DFT results

## PdMn5 (P-62m)
TPSS results
remark: doubtful: it includes the strain energy of another functional's geometry
enthalpy of formation: 0.12 eV per atom

## CrNbSe5 (P21/m)
r²SCAN+rVV10 results
enthalpy of formation: -0.76 eV per atom

## ZrCu2Te3 (Imm2)
r²SCAN+SOC results
remark: doubtful: it includes the strain energy of another functional's geometry
enthalpy of formation: -0.38 eV per atom

## Al5GaInSb7 (R3m)
DFT-HSE06 results
enthalpy of formation: -0.27 eV per atom

## BiIn2Cu2Co2Sb (P1), P1 order with 50% unlike pairs
DFT-PBEsol results
enthalpy of formation: 0.09 eV per atom

## Hf6Zn4CdSi (Cmmm)
BEEF-vdW results
remark: doubtful: it includes the strain energy of another functional's geometry
enthalpy of formation: -0.16 eV per atom

## Al4NP2As (P3m1)
DFT-PBEsol results
enthalpy of formation: -0.51 eV per atom

## FeCuCa2O3Se (P4/nmm)
DFT-PBEsol results
enthalpy of formation: -1.85 eV per atom

## Au3CuHf4Ge8 (I-42m)
BEEF-vdW results
remark: doubtful: it includes the strain energy of another functional's geometry
enthalpy of formation: -0.28 eV per atom

## RhYbLiSb (F-43m)
r²SCAN+rVV10 results
enthalpy of formation: -0.79 eV per atom

## Ta4Li3KO12 (Im-3)
SevenNet-l3i5 (machine-learned potential) results
enthalpy of formation: -2.67 eV per atom

## BiSr2SbO2Te3 (Cm)
DFT-r2SCAN results
enthalpy of formation: -1.53 eV per atom

## ZrBiLaCaO6 (R3)
vdW-DF-cx results
remark: doubtful: it includes the strain energy of another functional's geometry
enthalpy of formation: -3.01 eV per atom

## Al4AgPtSc2 (Amm2)
SevenNet-0 (machine-learned potential) results
enthalpy of formation: -0.66 eV per atom

## Ta3Ba4NaO12 (Im-3m)
r²SCAN+rVV10 results
enthalpy of formation: -3.24 eV per atom

## Al2Co3Mn (P-3m1)
DFT-r2SCAN results
remark: doubtful: it includes the strain energy of another functional's geometry
enthalpy of formation: -0.42 eV per atom

## ZnScInO4 (R3m)
MACE-MPA-0+D3(BJ) (machine-learned potential) results
enthalpy of formation: -2.38 eV per atom

## SnMo6Si (P4/mmm)
r²SCAN+rVV10+SOC results
enthalpy of formation: 0.10 eV per atom

## Ga3Al2P3As2 (R3m)
DFT-r2SCAN results
enthalpy of formation: -0.57 eV per atom

## In2Sb2Se3Te3 (P2/m)
r²SCAN+D4 results
remark: doubtful: it includes the strain energy of another functional's geometry
enthalpy of formation: -0.33 eV per atom

## Au3AgGe (C2/c)
DFT-r2SCAN results
enthalpy of formation: 0.07 eV per atom

## In3NaAs2Se2 (P-4m2)
DFT-r2SCAN results
enthalpy of formation: -0.68 eV per atom

## WSeBr2I2 (P1)
DFT (LDA) results
remark: doubtful: it includes the strain energy of another functional's geometry
enthalpy of formation: -0.55 eV per atom

## TiNiO3 (R-3), R-3 order with 62% unlike pairs
DFT-PBEsol results
remark: not the ground state
enthalpy of formation: -2.12 eV per atom
expt.: TiNiO3 (trigonal): formation enthalpy = -1202.1 kJ/mol (298 K)

## La2Ni2O7 (Fd-3m)
BEEF-vdW results
enthalpy of formation: -1.91 eV per atom

## Ag5FBr4 (I4/mmm)
DFT-PBEsol results
enthalpy of formation: -0.44 eV per atom

## ZrHf3O8 (P-4m2)
optB88-vdW results
remark: doubtful: it includes the strain energy of another functional's geometry
enthalpy of formation: -3.84 eV per atom

## FeCaF5 (Immm)
DFT-r2SCAN results
enthalpy of formation: -3.28 eV per atom

## W2VHfO10 (Cm)
TM results
remark: doubtful: it includes the strain energy of another functional's geometry
enthalpy of formation: -2.38 eV per atom

## Ni4Pt4Fe (I4/mmm)
MACE-MPA-0 (machine-learned potential) results
enthalpy of formation: -0.14 eV per atom

## AlCoNb (P-62m)
SevenNet-l3i5 (machine-learned potential) results
remark: doubtful: it relaxed to a cell whose proportions differ from the given one's by over 8%
enthalpy of formation: -0.46 eV per atom

## Mg7In (P-6m2)
DFT-r2SCAN results
enthalpy of formation: -0.04 eV per atom